First-principles data

HSE06+D3(BJ) predicts that trigonal Sn$_2$ZrS$_3$Se$_3$ (No. 156) (+1% (0001) biaxial strain, out-of-plane dimension fixed) (remark: without LO-TO splitting) has an ω$_{max}$(Γ) of 340 1/cm.
PET-OMat-S (machine-learned potential) gives YPt3B2 (P6/mmm) (remark: without LO-TO splitting) an ω$_{max}$(Γ) of 501 1/cm.
DFT (PBEsol) predicts that CaMg2Sb2 (P-3m1) (+0.5% uniaxial strain along [11-20]) (remark: without LO-TO splitting) has an ω$_{max}$(Γ) of 244 1/cm.
PET-MAD-S 1.6+D3(BJ) (machine-learned potential) predicts that monoclinic ZnHg$_3$Te$_4$ (No. 6) (-2.4% strain applied along the [100] axis) (remark: without LO-TO splitting) has an ω$_{max}$(Γ) of 183 1/cm.
DFT (PBEsol) gives orthorhombic BeRbCl$_3$ (No. 36) (+2.4% strain applied along the [001] axis) (remark: without LO-TO splitting) an ω$_{max}$(Γ) of 629 1/cm.
DFT (r2SCAN) predicts that tetragonal Al$_2$ZnSiN$_4$ (No. 121) (remark: without LO-TO splitting) has an ω$_{max}$(Γ) of 833 1/cm.
DFT (r2SCAN) predicts that cubic RuMoW$_2$ (No. 225) (lattice parameters set to Nb$_2$MoRu values) (remark: without LO-TO splitting) has an ω$_{max}$(Γ) of 204 1/cm.
SevenNet-l3i5 (machine-learned potential) gives tetragonal tetrapalladium sulfide (Pd$_4$S) (No. 114) (+2% strain applied along the [110] axis) (remark: without LO-TO splitting) an ω$_{max}$(Γ) of 266 1/cm.